Computed values

compound; symmetry; theory; result; experimental value
ordered CdSn0.5Ge0.5As2; I-42m; r²SCAN+rVV10; states at Fermi level with spin-orbit coupling 0.05 per eV per atom; -
Ag8Zn2Sn; P2/m; r²SCAN; "reflectance (450 nm) 65 %; reflectance (550 nm) 74 %; reflectance (633 nm) 75 %; reflectance (650 nm) 75 %"; -
Ca2Ga2Al; C2/m; r²SCAN; "permittivity at 633 nm (ε1) -0.67; permittivity at 633 nm (ε2) 20"; -
Rb2Mn3S4; Ibam; r²SCAN; "Neel temperature 252 K; mean field temperature 1150 K; Curie Weiss temperature -1760 K"; -
FeSi-type OsSi; -; r²SCAN; "energy above hull 0.0 meV/atom; cohesive energy 6.77 eV/atom; density 13.46 g/cm³; formation energy with spin-orbit coupling -0.336 eV/atom"; density 13.71 g/cm³ (FeSi type), formation enthalpy -65.2 kJ/mol (298 K)
ordered LaBr2.5Cl0.5; Pm; r²SCAN; r2SCAN gap without the coupling 3.66 eV; -
EuPS3; P21/c; r²SCAN; magnetisation 0.70 T; -
Sr3Ca2Bi3; P63/mcm; r²SCAN+rVV10; "elastic constant (C11) 80.6 GPa; elastic constant (C12) 24.1 GPa; elastic constant (C13) 11.7 GPa; elastic constant (C33) 54.6 GPa; elastic constant (C44) 18.9 GPa"; -
Sc5Si6; Cmmm; r²SCAN; "interband ε2 (3 eV) 14; interband ε2 (5 eV) 11"; -
C6H12PN3S; R3m; r²SCAN + spin-orbit coupling; "valence spin splitting 0.00 meV; conduction spin splitting 0.00 meV"; -
Y5Pd2Zn; I4/mcm; r²SCAN; "elastic constant (C11) 75.2 GPa; elastic constant (C12) 61.5 GPa; elastic constant (C13) 52.1 GPa; elastic constant (C33) 72.9 GPa; elastic constant (C44) 22.6 GPa; elastic constant (C66) 19.9 GPa"; -
Mn3Ni12Sn; P4/mmm; r²SCAN; energy of formation -0.17 eV/atom; -
HfCoPt2; I4/mmm; r²SCAN; energy of formation -0.84 eV/atom; -
Mn3Pt; I4/mmm; r²SCAN; "interband ε2 (0.5 eV) 57; interband ε2 (0.75 eV) 33; interband ε2 (1 eV) 26; interband ε2 (1.25 eV) 22; interband ε2 (1.5 eV) 20; interband ε2 (2 eV) 17"; -
ordered Zr0.5Ti0.5Ir; P4/mmm; r²SCAN; "states at Fermi level with spin-orbit coupling 0.63 per eV per atom; cohesive energy with spin-orbit coupling 6.70 eV/atom"; -
Ni5Zn2Sb; I4/mmm; r²SCAN; volume 12.1 Å³/atom; -